Computed values

With r²SCAN+rVV10, we obtain for the reaction RuO4 → RuO4* (with its Ru=O added across a bond of the surface's Si, which opens) on amorphous Si3N4 bearing 4.3 fluorine atoms and 4.3 NH groups per square nanometer (1.16 nm² of surface per supercell) (remark: one patch of a glass that a learned potential made; the slab has a lower form) a dTS(Ru–N) of the bond formed in the reaction of 2.24 Å, a dTS(O–Si) of the bond formed in the reaction of 1.88 Å, a N–Si separation at the saddle point for the bond that breaks of 1.89 Å and a lower limit of the transition-state imaginary frequency of 37 cm-1. Calculations on the reaction RuCpEt(CO)2 → Ru(C5H5)Et(CO)* + CO (RuCpEt(CO)2 = dicarbonyl(cyclopentadienyl)(ethyl)ruthenium) on AlN(0001) with 3/4 ML NH2 and 1/4 ML NH3 on the top-layer Al atoms (1.00 nm² of surface per supercell) with r²SCAN+rVV10 (remark: the polar slab has an unscreened field) yield a dTS(Ru–N) of the bond formed in the reaction of 3.21 Å, a Ru–C separation at the saddle point for the bond that breaks of 2.85 Å, a lower limit of the transition-state imaginary frequency of 70 cm-1 and a zero-point correction to the TS energy referenced to the separated reactants of -0.08 eV.